Relaxed structures from a DFT study of B on Ga's site at the perfect screw dislocation in GaAs (F-43m)

They can include metastable forms and reference structures, such as a clean host or a free molecule. Learned potentials proposed many of the starting structures, and made any amorphous part.

The defect in the dipole's cell (As288BGa287, charge +2), relaxed in r2SCAN:
576
Lattice="21.2493 -19.6576 2.0034 20.655 19.6576 -2.0062 0 0 16.0337" pbc="T T T"
Ga 30.11 10.229 -0.983
As 27.783 9.451 -0.76
Ga 13.835 6.892 -0.676
As 13.839 9.349 -0.746
As 25.46 6.2 -0.572
Ga 16.152 10.183 -0.596
Ga 23.12 10.266 -0.571
As 16.15 12.64 -0.557
Ga 25.432 13.554 -0.596
As 18.507 6.129 -0.505
Ga 20.813 6.973 -0.492
As 20.807 9.426 -0.531
As 23.113 12.72 -0.508
Ga 18.46 13.479 -0.471
Ga 18.535 3.678 -0.362
As 18.434 15.933 -0.321
Ga 20.737 16.786 -0.294
Ga 40.721 0.405 0.03
As 20.656 19.235 -0.029
Ga 5.791 0.479 0.113
As 25.769 -3.594 0.398
Ga 14.127 -2.955 0.382
As 5.689 2.919 0.386
Ga 35.992 3.627 0.414
Ga 28.11 -2.759 0.48
As 33.654 2.775 0.575
Ga 8.005 3.691 0.623
As 11.858 -3.885 0.692
As 8.01 6.159 0.736
As 30.4 -6.941 0.844
Ga 11.815 -6.3 0.768
Ga 31.293 6.927 0.874
As 10.334 9.401 0.986
As 31.291 9.386 0.965
As 9.464 -6.975 1.113
Ga 10.329 6.936 1.065
Ga 32.698 -6.115 1.19
Ga 28.891 3.699 1.211
As 28.969 6.146 1.169
Ga 12.66 10.183 1.206
As 32.663 -3.603 1.275
As 12.727 2.783 1.331
Ga 26.616 10.274 1.282
As 15.014 6.095 1.374
Ga 24.289 7.008 1.444
As 17.32 9.384 1.425
As 24.294 9.459 1.417
As 26.619 12.734 1.359
Ga 14.974 13.458 1.429
Ga 7.043 -2.771 1.527
Ga 15.028 3.636 1.52
As 21.983 6.164 1.521
Ga 17.327 6.928 1.474
Ga 19.632 10.222 1.474
As 19.622 12.677 1.527
Ga 21.932 13.518 1.521
As 4.741 -3.645 1.584
Ga 35.011 -2.907 1.587
As 26.605 2.95 1.571
As 10.715 -0.571 1.662
As 19.707 2.854 1.678
Ga 22 3.713 1.657
As 21.897 15.969 1.681
As 34.834 -0.461 1.914
Ga 12.949 0.368 1.919
Ga 26.719 0.533 1.855
As 17.512 -0.451 2.024
As 24.453 -0.386 1.963
Ga 2.282 0.437 2.004
Ga 19.803 0.408 1.968
Ga 37.191 0.382 2.012
As 6.959 -0.337 2.096
As 20.006 -16.803 2.29
Ga 22.314 -15.952 2.306
As 22.222 -3.679 2.291
Ga 17.575 -2.903 2.276
Ga 24.526 -2.832 2.331
As 22.286 -13.498 2.443
As 19.934 -6.98 2.442
Ga 22.246 -6.137 2.448
As 15.275 -3.755 2.402
As 37.16 2.821 2.377
Ga 4.536 3.727 2.407
Ga 17.633 -12.735 2.484
Ga 24.599 -12.663 2.518
As 17.624 -10.28 2.538
Ga 19.941 -9.438 2.49
Ga 15.282 -6.209 2.535
As 15.31 -13.576 2.58
As 24.596 -10.202 2.55
As 26.914 -6.901 2.616
As 29.264 -3.623 2.647
Ga 10.615 -2.918 2.611
Ga 12.966 -9.488 2.747
Ga 26.908 -9.365 2.684
As 9.177 3.009 2.724
Ga 32.516 3.641 2.723
As 12.971 -7.038 2.766
Ga 29.243 -6.113 2.799
As 32.476 6.098 2.819
Ga 30.115 10.235 3.021
Ga 9.078 0.603 3.07
As 11.522 6.107 3.138
As 33.91 -7.014 3.188
Ga 8.291 -6.104 3.182
As 30.139 3.003 3.197
Ga 11.525 3.638 3.231
Ga 27.79 6.967 3.229
As 27.793 9.429 3.241
Ga 13.837 6.922 3.335
As 13.826 9.387 3.264
As 8.317 -3.635 3.36
Ga 31.55 -2.949 3.386
As 25.463 6.196 3.44
Ga 16.147 10.195 3.411
Ga 23.115 10.259 3.437
As 16.138 12.653 3.446
Ga 25.427 13.546 3.403
As 18.498 6.118 3.502
Ga 20.806 6.965 3.517
As 20.803 9.418 3.476
As 23.11 12.712 3.498
Ga 18.451 13.488 3.538
As 36.209 -3.741 3.566
Ga 3.545 -2.836 3.648
As 16.216 2.813 3.584
Ga 18.523 3.663 3.646
Ga 25.446 3.756 3.592
Ga 38.516 -2.899 3.697
As 23.166 2.891 3.682
As 18.42 15.944 3.688
Ga 20.725 16.793 3.718
As 38.442 -0.448 3.948
Ga 23.27 0.446 3.94
Ga 29.856 0.743 3.871
As 3.385 -0.397 3.991
As 20.989 -0.42 3.983
As 27.773 -0.394 3.97
Ga 16.269 0.374 3.966
Ga 40.743 0.406 4
As 20.631 19.241 3.993
As 13.943 -0.484 4.069
Ga 5.654 0.435 4.076
Ga 33.917 0.411 4.089
As 23.481 -16.772 4.286
Ga 18.827 -15.994 4.322
As 18.746 -3.724 4.292
Ga 21.045 -2.869 4.263
Ga 18.767 -6.178 4.439
As 25.685 -3.651 4.413
Ga 14.082 -2.929 4.387
As 5.71 2.904 4.395
Ga 36.004 3.65 4.449
As 18.8 -13.539 4.468
As 25.762 -13.476 4.529
Ga 21.116 -12.698 4.455
As 21.105 -10.241 4.497
Ga 23.421 -9.405 4.538
As 16.457 -7.021 4.525
As 23.409 -6.946 4.481
Ga 28.001 -2.855 4.53
As 31.718 -0.611 4.506
Ga 14.152 -12.76 4.633
Ga 16.462 -9.474 4.559
Ga 25.722 -6.116 4.578
As 33.69 2.808 4.642
Ga 28.076 -12.66 4.702
As 14.147 -10.312 4.703
As 28.075 -10.205 4.711
As 11.748 -3.669 4.676
Ga 7.998 3.828 4.683
Ga 11.762 -6.154 4.766
As 7.987 6.25 4.76
Ga 30.401 -9.435 4.942
As 30.412 -6.975 4.863
Ga 31.294 6.942 4.893
As 10.338 9.408 4.999
As 31.291 9.398 4.972
As 9.454 -6.959 5.126
Ga 10.333 6.948 5.073
Ga 32.764 -6.311 5.201
As 28.965 6.172 5.218
As 32.812 -3.888 5.298
Ga 28.921 3.728 5.346
Ga 12.663 10.177 5.255
Ga 26.608 10.273 5.276
As 12.722 2.734 5.37
As 15.008 6.079 5.379
As 17.318 9.381 5.429
As 24.29 9.454 5.423
As 26.606 12.727 5.362
Ga 7.062 -2.814 5.5
Ga 15.027 3.612 5.537
As 21.982 6.16 5.527
Ga 17.322 6.921 5.483
Ga 24.287 7.004 5.455
Ga 19.631 10.222 5.481
As 19.624 12.679 5.53
Ga 14.981 13.443 5.455
Ga 21.937 13.523 5.526
As 4.746 -3.659 5.584
Ga 35.084 -2.95 5.599
As 26.619 2.922 5.591
Ga 9.042 0.55 5.675
As 19.703 2.853 5.683
Ga 21.997 3.709 5.669
As 21.906 15.978 5.683
Ga 19.793 0.405 5.936
Ga 26.625 0.489 5.945
As 17.511 -0.459 5.966
As 35.148 -0.499 5.951
As 6.832 -0.394 6.027
As 24.369 -0.396 6.009
Ga 2.276 0.436 6.05
Ga 37.393 0.386 6.026
Ga 12.858 0.328 6.133
As 20.004 -16.806 6.29
Ga 22.311 -15.961 6.308
As 22.199 -3.689 6.31
Ga 17.566 -2.907 6.268
As 22.286 -13.506 6.449
As 15.267 -3.76 6.382
Ga 24.497 -2.84 6.36
As 37.201 2.818 6.383
Ga 4.532 3.724 6.389
Ga 17.639 -12.726 6.498
Ga 24.598 -12.669 6.528
Ga 19.94 -9.438 6.503
As 19.926 -6.983 6.457
Ga 15.282 -6.213 6.53
Ga 22.235 -6.145 6.463
As 15.322 -13.558 6.605
As 17.626 -10.273 6.552
As 24.587 -10.215 6.558
As 26.895 -6.942 6.619
As 29.23 -3.686 6.636
Ga 12.966 -9.48 6.724
Ga 26.905 -9.402 6.688
As 12.963 -7.028 6.714
As 9.171 2.865 6.657
Ga 29.217 -6.149 6.801
Ga 10.615 -3.019 6.823
Ga 32.436 3.653 6.772
As 32.465 6.111 6.839
As 31.69 -0.649 7.029
Ga 30.11 10.236 7.033
As 10.703 -0.593 7.082
As 11.507 6.099 7.142
Ga 8.272 -6.114 7.199
Ga 31.573 -3.078 7.208
Ga 11.48 3.635 7.207
Ga 27.762 7.026 7.237
As 27.779 9.467 7.246
As 33.913 -7.024 7.274
As 30.125 2.855 7.292
Ga 13.835 6.891 7.344
As 13.838 9.349 7.279
As 8.276 -3.657 7.398
As 25.458 6.191 7.447
Ga 16.152 10.18 7.423
Ga 23.12 10.267 7.444
Ga 25.433 13.551 7.415
As 18.508 6.128 7.511
Ga 20.815 6.971 7.526
As 20.808 9.425 7.485
As 16.149 12.637 7.462
As 23.113 12.721 7.507
Ga 18.459 13.479 7.548
As 36.216 -3.759 7.612
Ga 3.559 -2.828 7.65
As 16.241 2.818 7.602
Ga 25.458 3.744 7.603
Ga 38.517 -2.906 7.726
As 23.163 2.892 7.693
Ga 18.536 3.675 7.657
As 18.433 15.933 7.701
Ga 20.736 16.786 7.726
Ga 33.844 0.335 7.892
As 38.455 -0.458 8.025
As 3.479 -0.385 8.007
As 20.912 -0.421 8.001
As 27.771 -0.4 7.97
Ga 16.441 0.383 7.972
Ga 23.188 0.446 7.964
Ga 40.738 0.405 8.045
As 20.651 19.234 7.998
As 14.199 -0.503 8.057
Ga 5.787 0.478 8.131
As 23.473 -16.77 8.298
Ga 18.847 -15.983 8.334
As 18.719 -3.721 8.301
Ga 21.016 -2.87 8.273
Ga 29.974 0.554 8.305
Ga 18.752 -6.176 8.449
As 25.687 -3.667 8.417
Ga 14.13 -2.954 8.398
As 5.687 2.918 8.403
Ga 35.992 3.621 8.438
As 18.813 -13.533 8.476
As 25.763 -13.477 8.541
Ga 21.124 -12.696 8.462
As 21.108 -10.242 8.506
Ga 23.421 -9.408 8.547
As 16.441 -7.013 8.536
As 23.407 -6.952 8.49
Ga 27.991 -2.824 8.508
Ga 14.14 -12.739 8.646
Ga 16.451 -9.468 8.57
Ga 25.719 -6.124 8.581
As 33.679 2.742 8.604
Ga 8.004 3.69 8.64
Ga 28.071 -12.642 8.747
As 14.128 -10.28 8.713
As 28.074 -10.191 8.738
As 11.861 -3.882 8.707
Ga 11.817 -6.297 8.784
As 8.008 6.157 8.755
As 30.404 -6.962 8.872
Ga 31.29 6.967 8.904
Ga 30.407 -9.429 8.957
As 10.335 9.394 9.008
As 31.296 9.418 8.987
As 9.465 -6.97 9.128
Ga 10.329 6.931 9.085
Ga 32.714 -6.178 9.233
As 28.945 6.254 9.207
Ga 12.662 10.173 9.24
As 32.708 -3.694 9.338
As 12.728 2.783 9.349
Ga 28.937 3.837 9.266
Ga 26.615 10.281 9.298
As 15.015 6.094 9.393
As 17.321 9.382 9.444
As 24.294 9.463 9.432
As 26.62 12.739 9.374
Ga 7.043 -2.772 9.542
Ga 15.029 3.635 9.539
As 21.986 6.163 9.54
Ga 17.328 6.926 9.492
Ga 24.292 7.012 9.459
Ga 19.633 10.221 9.491
As 19.623 12.676 9.545
Ga 14.978 13.447 9.455
Ga 21.933 13.518 9.538
As 4.741 -3.647 9.598
Ga 35.038 -2.939 9.611
As 26.657 2.909 9.58
As 10.718 -0.57 9.677
As 19.709 2.855 9.701
Ga 22.004 3.711 9.681
As 21.897 15.969 9.7
As 34.914 -0.493 9.936
Ga 12.953 0.368 9.936
Ga 26.59 0.445 9.91
As 24.334 -0.398 10.002
Ga 2.279 0.436 10.028
Ga 19.8 0.411 10.005
Ga 37.237 0.378 10.032
As 17.511 -0.45 10.051
As 6.958 -0.337 10.113
As 20.011 -16.804 10.305
Ga 22.316 -15.953 10.323
As 22.189 -3.694 10.31
Ga 17.577 -2.901 10.298
Ga 24.482 -2.839 10.348
As 15.276 -3.749 10.422
As 37.177 2.818 10.391
Ga 4.536 3.727 10.426
As 22.286 -13.499 10.461
Ga 17.635 -12.737 10.502
Ga 24.598 -12.666 10.536
Ga 19.937 -9.443 10.508
As 19.922 -6.988 10.46
Ga 22.23 -6.148 10.467
As 15.316 -13.577 10.598
As 17.623 -10.282 10.556
As 24.592 -10.207 10.567
As 26.906 -6.913 10.628
Ga 15.286 -6.202 10.555
As 29.257 -3.635 10.632
Ga 10.618 -2.916 10.627
Ga 26.905 -9.371 10.702
As 9.176 3.009 10.742
Ga 32.485 3.656 10.723
Ga 12.973 -9.47 10.768
As 12.975 -7.024 10.786
Ga 29.233 -6.111 10.81
As 32.485 6.113 10.83
Ga 30.013 0.621 10.875
Ga 30.116 10.252 11.044
Ga 9.078 0.603 11.086
As 33.913 -7.027 11.241
Ga 8.293 -6.101 11.198
As 30.133 3.022 11.214
Ga 11.524 3.637 11.249
As 11.522 6.106 11.157
Ga 27.778 7.014 11.265
As 13.829 9.381 11.291
As 27.788 9.465 11.275
As 8.319 -3.632 11.376
Ga 31.546 -2.928 11.373
Ga 13.838 6.917 11.356
Ga 16.149 10.192 11.432
Ga 25.429 13.544 11.422
As 18.5 6.118 11.52
As 25.465 6.202 11.455
Ga 20.808 6.966 11.533
As 20.805 9.419 11.494
Ga 23.117 10.26 11.454
As 16.141 12.649 11.472
As 23.112 12.712 11.515
As 36.213 -3.754 11.603
As 16.217 2.813 11.604
Ga 25.474 3.756 11.551
Ga 18.454 13.486 11.557
Ga 38.516 -2.904 11.724
Ga 3.546 -2.839 11.665
As 23.186 2.895 11.704
Ga 18.523 3.663 11.666
As 18.42 15.942 11.712
Ga 20.725 16.792 11.739
As 27.915 -0.33 11.876
As 38.432 -0.453 11.992
As 3.386 -0.399 12.011
As 20.989 -0.415 12.033
Ga 16.269 0.375 11.992
Ga 40.735 0.404 12.033
Ga 23.27 0.452 12
As 20.63 19.24 12.019
As 13.944 -0.482 12.09
Ga 5.655 0.435 12.094
Ga 33.916 0.371 12.062
As 31.667 -0.544 12.242
As 23.481 -16.773 12.305
Ga 18.837 -15.992 12.339
As 18.749 -3.72 12.317
Ga 21.048 -2.866 12.292
As 25.681 -3.642 12.409
Ga 14.084 -2.926 12.408
As 5.71 2.904 12.413
As 18.805 -13.538 12.486
As 25.762 -13.476 12.548
Ga 21.119 -12.695 12.473
As 21.107 -10.239 12.515
As 16.461 -7.016 12.544
As 23.41 -6.942 12.496
Ga 18.77 -6.175 12.46
Ga 27.97 -2.768 12.452
Ga 36.01 3.647 12.455
Ga 14.156 -12.751 12.644
Ga 16.466 -9.469 12.577
Ga 23.421 -9.401 12.554
Ga 25.722 -6.105 12.584
As 33.701 2.782 12.607
Ga 28.076 -12.659 12.72
As 14.153 -10.304 12.72
As 28.075 -10.203 12.729
As 11.75 -3.663 12.695
Ga 7.999 3.829 12.7
Ga 11.765 -6.146 12.786
As 7.988 6.253 12.777
As 30.408 -6.97 12.874
Ga 31.297 6.951 12.897
Ga 30.401 -9.43 12.958
As 10.337 9.414 13.015
As 31.295 9.404 12.989
As 9.455 -6.946 13.147
Ga 10.333 6.952 13.09
Ga 32.746 -6.273 13.233
As 28.973 6.182 13.236
As 32.774 -3.839 13.322
Ga 28.933 3.738 13.261
Ga 12.659 10.19 13.273
Ga 26.607 10.28 13.309
As 12.721 2.733 13.387
As 15.01 6.076 13.398
As 17.32 9.38 13.448
As 24.29 9.457 13.442
As 26.605 12.732 13.389
Ga 7.064 -2.814 13.517
As 21.982 6.164 13.546
Ga 17.322 6.921 13.5
Ga 24.286 7.007 13.465
Ga 19.634 10.221 13.497
As 19.628 12.678 13.548
Ga 14.977 13.451 13.474
Ga 21.94 13.521 13.544
As 4.749 -3.661 13.601
Ga 35.059 -2.959 13.621
As 26.641 2.952 13.585
Ga 15.026 3.611 13.555
Ga 9.043 0.551 13.691
As 19.707 2.855 13.702
Ga 22 3.714 13.678
As 21.91 15.976 13.7
Ga 26.795 0.532 13.855
As 17.513 -0.457 13.995
As 35.075 -0.506 13.985
As 6.834 -0.394 14.044
As 24.503 -0.369 14.032
Ga 19.795 0.408 13.974
Ga 2.275 0.436 14.07
Ga 37.341 0.379 14.062
Ga 12.854 0.328 14.152
As 20.006 -16.806 14.311
Ga 22.313 -15.96 14.328
As 22.232 -3.669 14.331
Ga 17.569 -2.905 14.291
As 15.27 -3.759 14.403
Ga 24.54 -2.816 14.374
As 37.193 2.817 14.398
Ga 4.533 3.726 14.407
As 22.288 -13.504 14.467
Ga 17.641 -12.725 14.514
Ga 24.6 -12.665 14.546
Ga 19.946 -9.43 14.521
As 19.939 -6.973 14.475
Ga 15.284 -6.211 14.549
Ga 22.252 -6.128 14.481
As 15.322 -13.562 14.614
As 17.63 -10.271 14.569
As 24.589 -10.208 14.574
As 26.896 -6.93 14.627
As 29.196 -3.669 14.584
Ga 12.968 -9.478 14.74
Ga 26.905 -9.392 14.704
As 12.966 -7.026 14.733
As 9.171 2.865 14.673
Ga 32.446 3.582 14.7
Ga 29.212 -6.132 14.804
Ga 10.614 -3.018 14.842
As 31.48 -0.464 14.81
As 32.439 6.056 14.834
As 10.7 -0.593 15.1
Ga 8.271 -6.111 15.221
Ga 31.477 -2.943 15.165
As 30.084 2.68 15.238
Ga 11.479 3.637 15.224
As 11.507 6.101 15.158
As 33.906 -7.007 15.29
Ga 27.776 7.005 15.26
As 8.275 -3.655 15.418
B 29.85 0.665 15.366
As 36.202 -3.751 15.634
As 16.24 2.819 15.618
Ga 25.447 3.758 15.581
Ga 38.506 -2.905 15.744
Ga 3.562 -2.829 15.667
As 23.165 2.893 15.702
Ga 33.734 0.389 15.89
As 38.43 -0.458 16.049
As 3.485 -0.385 16.022
As 20.964 -0.413 16.016
As 28.131 -0.248 15.976
Ga 16.432 0.383 15.99
Ga 23.261 0.447 15.97
As 14.192 -0.505 16.075
As 23.474 -16.77 16.317
As 18.734 -3.717 16.319
Ga 21.036 -2.863 16.29
Ga 18.845 -15.983 16.351
As 18.814 -13.531 16.493
Ga 21.128 -12.688 16.479
As 21.12 -10.23 16.523
As 23.44 -6.92 16.507
Ga 18.757 -6.175 16.466
As 25.766 -13.474 16.558
Ga 16.446 -9.477 16.586
Ga 23.436 -9.386 16.564
As 16.443 -7.018 16.553
Ga 25.76 -6.076 16.595
Ga 14.123 -12.768 16.654
As 14.119 -10.301 16.727
Ga 28.073 -12.635 16.764
As 28.077 -10.182 16.753
Ga 30.408 -9.414 16.97
